Calculated properties

We ran r2SCAN shifted to the HSE06 gap with spin–orbit coupling on ZrI4 in C2/c and found that its refractive index at 589 nm (nearly perpendicular to the ab plane) is 2.61, its refractive index at 589 nm (along b) is 2.70 and its refractive index at 589 nm (at 9° from a) is 2.71.
When PaBaCsO4 in I4mm is calculated with r2SCAN shifted to the HSE06 gap, the refractive index at 589 nm (across c) is 1.89 and the refractive index at 589 nm (along c) is 1.97.
When AuRbSiS3 in C2/m is calculated with r2SCAN+rVV10 shifted to the HSE06 gap, the refractive index at 589 nm (at 3° from a) is 2.06, the refractive index at 589 nm (along b) is 2.24 and the refractive index at 589 nm (nearly perpendicular to the ab plane) is 2.35.
We ran r2SCAN+rVV10 shifted to the HSE06 gap on C18H14F2N2Si in P-1 and found that its refractive index at 589 nm (at 43° from a) is 1.69, its refractive index at 589 nm (at 50° from b) is 1.83 and its refractive index at 589 nm (at 40° from c) is 2.42.
We ran r2SCAN shifted to the HSE06 gap on UEu6O12 in R-3 and found that its refractive index at 589 nm (across c) is 2.21 and its refractive index at 589 nm (along c) is 2.13.
When Ac2GeAt2 in R-3m is calculated with r2SCAN shifted to the HSE06 gap with spin–orbit coupling, the refractive index at 589 nm (across c) is 2.29 and the refractive index at 589 nm (along c) is 3.04.
We ran r2SCAN+rVV10 shifted to the HSE06 gap on SrAgCsCl4 in P21/m and found that its refractive index at 589 nm (along b) is 1.72, its refractive index at 589 nm (at 49° from a) is 1.75 and its refractive index at 589 nm (at 28° from c) is 1.77.
When LiHF2 (R-3m) is measured, the refractive index is 1.319 (at 589 nm, middle principal value). We ran r2SCAN shifted to the HSE06 gap on LiHF2 (lithium bifluoride) in R-3m and found that its refractive index at 589 nm (across c) is 1.33 and its refractive index at 589 nm (along c) is 1.42.
We ran r2SCAN shifted to the HSE06 gap with spin–orbit coupling on Zn3PAt3 in Pm and found that its refractive index at 589 nm (along b) is 2.85, its refractive index at 589 nm (at 36° from a) is 2.89 and its refractive index at 589 nm (at 36° from c) is 2.95.
When SnNiZnO4 in Imma is calculated with r2SCAN+U shifted to the HSE06 gap, the refractive index at 589 nm (along a) is 1.98, the refractive index at 589 nm (along b) is 2.02 and the refractive index at 589 nm (along c) is 2.01.
We ran r2SCAN+rVV10 shifted to the HSE06 gap on C14H18N4O3 in P-1 and found that its refractive index at 589 nm (at 22° from a) is 1.61, its refractive index at 589 nm (at 6° from c) is 1.74 and its refractive index at 589 nm (at 24° from b) is 1.91.
When C14H14ClN3O2 in P21 is calculated with r2SCAN+rVV10 shifted to the HSE06 gap, the refractive index at 589 nm (along b) is 1.67, the refractive index at 589 nm (at 37° from a) is 1.79 and the refractive index at 589 nm (at 32° from c) is 2.11.
We ran r2SCAN+rVV10 shifted to the HSE06 gap on Tl2CmP2S7 in C2/m and found that its refractive index at 589 nm (at 18° from a) is 2.46, its refractive index at 589 nm (along b) is 2.58 and its refractive index at 589 nm (at 37° from c) is 2.60.
We ran r2SCAN shifted to the HSE06 gap on PtAg2KF8 in P-1 and found that its refractive index at 589 nm (nearly perpendicular to the ab plane) is 1.06, its refractive index at 589 nm (nearly perpendicular to the bc plane) is 1.63 and its refractive index at 589 nm (at 4° from b) is 2.15.
We ran r2SCAN+rVV10 shifted to the HSE06 gap on SnCaI in R-3m and found that its refractive index at 589 nm (across c) is 4.20 and its refractive index at 589 nm (along c) is 3.13.
We ran r2SCAN+U shifted to the HSE06 gap on V2FeO6 in P1 and found that its refractive index at 589 nm (at 17° from c) is 1.64, its refractive index at 589 nm (at 20° from a) is 1.93 and its refractive index at 589 nm (nearly perpendicular to the ac plane) is 2.09.
We ran r2SCAN+rVV10 shifted to the HSE06 gap on C10H10F2O6 in P-1 and found that its refractive index at 589 nm (at 32° from b) is 1.55, its refractive index at 589 nm (at 23° from c) is 1.62 and its refractive index at 589 nm (at 44° from a) is 1.64.
We ran r2SCAN+rVV10 shifted to the HSE06 gap on TaTl3SeS3 in R3m and found that its refractive index at 589 nm (across c) is 2.89 and its refractive index at 589 nm (along c) is 2.95.
When Sr2NdPaS6 in P21/c is calculated with r2SCAN+rVV10 shifted to the HSE06 gap, the refractive index at 589 nm (at 7° from a) is 2.49, the refractive index at 589 nm (nearly perpendicular to the ab plane) is 2.50 and the refractive index at 589 nm (along b) is 2.52.
When AgVO3 (silver metavanadate) in P21/m is calculated with r2SCAN shifted to the HSE06 gap, the refractive index at 589 nm (perpendicular to the ab plane) is 2.18, the refractive index at 589 nm (along b) is 2.31 and the refractive index at 589 nm (along a) is 2.64.
When K3Y2BiO6 in C2/m is calculated with r2SCAN shifted to the HSE06 gap with spin–orbit coupling, the refractive index at 589 nm (perpendicular to the ab plane) is 1.98, the refractive index at 589 nm (along b) is 2.11 and the refractive index at 589 nm (along a) is 2.11.
When ZrCe2Ca3N6 in C2/m is calculated with r2SCAN shifted to the HSE06 gap, the refractive index at 589 nm (perpendicular to the ab plane) is 2.94, the refractive index at 589 nm (along a) is 3.44 and the refractive index at 589 nm (along b) is 3.46.
When UO2(H2AsO4)2·H2O in C2/c is calculated with r2SCAN+rVV10 shifted to the HSE06 gap, the refractive index at 589 nm (along b) is 1.70, the refractive index at 589 nm (at 19° from a) is 1.70 and the refractive index at 589 nm (at 16° from c) is 1.82.
When KCaInCl6 in P-31c is calculated with r2SCAN+rVV10 shifted to the HSE06 gap, the refractive index at 589 nm (across c) is 1.69 and the refractive index at 589 nm (along c) is 1.68.
We ran r2SCAN+rVV10 shifted to the HSE06 gap on C18H4N2O4 in P21/c and found that its refractive index at 589 nm (at 4° from c) is 1.65, its refractive index at 589 nm (along b) is 2.17 and its refractive index at 589 nm (nearly perpendicular to the bc plane) is 2.43.
We ran r2SCAN+rVV10 shifted to the HSE06 gap on TaH6C2O2Br3 in P-1 and found that its refractive index at 589 nm (at 35° from c) is 1.87, its refractive index at 589 nm (at 27° from a) is 1.98 and its refractive index at 589 nm (at 29° from b) is 2.15.
When FrGdHgS3 in Cmcm is calculated with r2SCAN+rVV10 shifted to the HSE06 gap, the refractive index at 589 nm (along a) is 2.43, the refractive index at 589 nm (along b) is 2.33 and the refractive index at 589 nm (along c) is 2.55.
When Ta2SrN4 in Cmcm is calculated with r2SCAN shifted to the HSE06 gap, the refractive index at 589 nm (along a) is 3.96, the refractive index at 589 nm (along b) is 3.00 and the refractive index at 589 nm (along c) is 3.40.
When InCmS3 in Pmc21 is calculated with r2SCAN shifted to the HSE06 gap, the refractive index at 589 nm (along a) is 2.85, the refractive index at 589 nm (along b) is 2.96 and the refractive index at 589 nm (along c) is 2.95.
When C6H4N2O10Zn in C2/c is calculated with r2SCAN+rVV10 shifted to the HSE06 gap, the refractive index at 589 nm (along b) is 1.72, the refractive index at 589 nm (at 6° from c) is 1.99 and the refractive index at 589 nm (nearly perpendicular to the bc plane) is 2.33.
When PbKBrF2 in Cmcm is calculated with r2SCAN shifted to the HSE06 gap, the refractive index at 589 nm (along a) is 1.86, the refractive index at 589 nm (along b) is 1.82 and the refractive index at 589 nm (along c) is 1.86.
We ran r2SCAN shifted to the HSE06 gap on Na4O2F6 in P-1 and found that its refractive index at 589 nm (at 55° from b) is 1.26, its refractive index at 589 nm (at 15° from c) is 2.99 and its refractive index at 589 nm (at 28° from a) is 3.18.